thoreaulite (SnTa2O6), conduction-band electrons | r2SCAN + spin-orbit coupling | Seebeck coefficient at 600 K and a carrier concentration of 1e+18 cm⁻³ -762 μV/K | Seebeck coefficient at 600 K and a carrier concentration of 1e+19 cm⁻³ -563 μV/K | Seebeck coefficient at 600 K and a carrier concentration of 1e+20 cm⁻³ -364 μV/K | Seebeck coefficient at 600 K and a carrier concentration of 1e+21 cm⁻³ -163 μV/K
GaGeO3 [#162], holes | HSE06 + spin-orbit coupling | Seebeck coefficient at 600 K and a carrier concentration of 1e+18 cm⁻³ 690 μV/K | Seebeck coefficient at 600 K and a carrier concentration of 1e+19 cm⁻³ 493 μV/K | Seebeck coefficient at 600 K and a carrier concentration of 1e+20 cm⁻³ 300 μV/K | Seebeck coefficient at 600 K and a carrier concentration of 1e+21 cm⁻³ 138 μV/K
BaGa2Se2S2 [#66], conduction-band electrons | HSE06 + spin-orbit coupling | Seebeck coefficient at 600 K and a carrier concentration of 1e+18 cm⁻³ -477 μV/K | Seebeck coefficient at 600 K and a carrier concentration of 1e+19 cm⁻³ -283 μV/K | Seebeck coefficient at 600 K and a carrier concentration of 1e+20 cm⁻³ -125 μV/K | Seebeck coefficient at 600 K and a carrier concentration of 1e+21 cm⁻³ -50 μV/K
pyrite-type SiP2 [Pa-3], electrons | HSE06 + spin-orbit coupling | Seebeck coefficient at 600 K and a carrier concentration of 1e+18 cm⁻³ 21 μV/K | Seebeck coefficient at 600 K and a carrier concentration of 1e+19 cm⁻³ 21 μV/K | Seebeck coefficient at 600 K and a carrier concentration of 1e+20 cm⁻³ 18 μV/K | Seebeck coefficient at 600 K and a carrier concentration of 1e+21 cm⁻³ -30 μV/K